Simulation summary

[r2SCAN+U+rVV10] orthorhombic Br₃FMnTl₂ (Immm): mean Tl Bader volume = 30.7 Å^3, mean Mn Bader volume = 11.3 Å^3, mean Br Bader volume = 34.0 Å^3, mean F Bader volume = 15.4 Å^3
[r2SCAN+rVV10] triclinic C₁₈H₃₆N₈O₈S₂ (P1̄): bulk elastic modulus = 23 GPa
[r2SCAN+rVV10] monoclinic LaPo₄Tl₅ (C2/m): mean La Bader volume = 24.8 Å^3, mean Tl Bader volume = 34.8 Å^3, mean Po Bader volume = 47.1 Å^3
[r2SCAN+U shifted to the HSE06 gap] rhombohedral Cr₂GaO₆Sc (R3): ordinary refractive index at 589 nm = 2.15, real part of the refractive index for E ∥ c at 589 nm = 2.13
[DFT (r2SCAN)] tetragonal CoMnPt₂ (P4/mmm): imaginary part of the interband dielectric function at 0.5 eV = 53, imaginary part of the interband dielectric function at 0.75 eV = 30, imaginary part of the interband dielectric function at 1 eV = 31, imaginary part of the interband dielectric function at 1.25 eV = 34, imaginary part of the interband dielectric function at 1.5 eV = 36, imaginary part of the interband dielectric function at 2 eV = 30
[hybrid DFT (HSE06)] monoclinic C₁₆H₁₃Cl₂N₃S (C2/c): calculated E_gap = 2.72 eV
[DFT (r2SCAN)] orthorhombic AuHfN (Pmmn): bulk elastic modulus = 142 GPa
[r2SCAN + spin-orbit coupling] Cs2BeSe2 (Cmmm): hole-band spin splitting = 0.00 meV, valence-band spin-splitting coefficient α = 0.00 eV Å, conduction-band spin splitting Δc = 0.00 meV, spin-splitting strength α in the conduction band = 0.00 eV Å
[DFT (r2SCAN)] tetragonal GePt₆Y (P4/mmm): formation energy from the elements = -0.63 eV atom⁻¹
[r2SCAN + spin-orbit coupling] CoPd3 (I4/mmm): Co orbital magnetic moment (spin quantization axis along c) = 0.088 μB, Co orbital moment for magnetization along the a axis = 0.085 μB
[DFT (r2SCAN)] hexagonal Au₉Ba₄In₁₃ (P6̄m2): DOS(EF) = 0.41 per eV per atom
[DFT (r2SCAN)] cubic Au₂MgTi (Fm3̄m): average Bader charge of Mg = 1.62 e, average Bader charge of Ti = 1.52 e, average Bader charge of Au = -1.57 e